{"compound": "Cu3VSeS3", "space_group": "R3m", "method": "r²SCAN", "electronic permittivity": 7.07, "ionic permittivity": 0.37, "refractive index": 2.66, "birefringence": 0.015, "reflectance below the gap": 0.206, "electronic polarisability [Å³ per formula unit]": 25.5}
{"compound": "anti-ReO3 cuprous nitride", "method": "r²SCAN", "electronic permittivity": 12.5, "ionic permittivity": 0.36, "refractive index": 3.54, "birefringence": 0.000, "reflectance below the gap": 0.313, "electronic polarisability [Å³ per formula unit]": 10.3}
{"compound": "orthorhombic Rb2Co2O3 (rubidium cobalt oxide)", "space_group": "Pnma", "method": "HSE", "electronic permittivity": 3.25, "refractive index": 1.80, "birefringence": 0.263, "reflectance below the gap": 0.082, "electronic polarisability [Å³ per formula unit]": 14.6}
{"compound": "monoclinic Ba2NbN3 (barium niobium nitride)", "space_group": "C2/c", "method": "r²SCAN", "electronic permittivity": 5.92, "ionic permittivity": 13.2, "refractive index": 2.43, "birefringence": 0.074, "reflectance below the gap": 0.174, "electronic polarisability [Å³ per formula unit]": 18.0}
{"compound": "CaCoF5", "space_group": "C2/c", "method": "r2SCAN+U and HSE06", "electronic permittivity": 2.26, "ionic permittivity": 4.60, "refractive index": 1.50, "birefringence": 0.059, "reflectance below the gap": 0.040, "electronic polarisability [Å³ per formula unit]": 7.03}
{"compound": "hexagonal YN (yttrium mononitride)", "space_group": "P6_3/mmc", "method": "r²SCAN", "electronic permittivity": 6.31, "ionic permittivity": 29.4, "refractive index": 2.51, "birefringence": 0.254, "reflectance below the gap": 0.185, "electronic polarisability [Å³ per formula unit]": 5.23}
{"compound": "rhombohedral K7Ta(SO4)6", "space_group": "R-3", "method": "HSE", "electronic permittivity": 2.27, "refractive index": 1.51, "birefringence": 0.011, "reflectance below the gap": 0.041, "electronic polarisability [Å³ per formula unit]": 44.0}
{"compound": "hexagonal Mo3Te2Se4", "space_group": "P-6m2", "method": "HSE", "electronic permittivity": 13.1, "refractive index": 3.62, "birefringence": 1.604, "reflectance below the gap": 0.321, "electronic polarisability [Å³ per formula unit]": 39.4}
{"compound": "monoclinic Ca2Si5N8", "space_group": "Cc", "method": "HSE", "electronic permittivity": 3.92, "refractive index": 1.98, "birefringence": 0.026, "reflectance below the gap": 0.108, "electronic polarisability [Å³ per formula unit]": 21.2}
{"compound": "BiScF6", "space_group": "R-3", "method": "r²SCAN", "electronic permittivity": 2.41, "ionic permittivity": 7.57, "refractive index": 1.55, "birefringence": 0.017, "reflectance below the gap": 0.047, "electronic polarisability [Å³ per formula unit]": 10.8}
{"compound": "monoclinic AgCuF3 (silver copper fluoride)", "space_group": "C2/c", "method": "HSE", "electronic permittivity": 2.79, "refractive index": 1.67, "birefringence": 0.058, "reflectance below the gap": 0.063, "electronic polarisability [Å³ per formula unit]": 5.56}
{"compound": "orthorhombic NiFeO(PO4)", "space_group": "Pnma", "method": "r2SCAN+U and HSE06", "electronic permittivity": 3.84, "ionic permittivity": 6.07, "refractive index": 1.96, "birefringence": 0.178, "reflectance below the gap": 0.105, "electronic polarisability [Å³ per formula unit]": 10.0}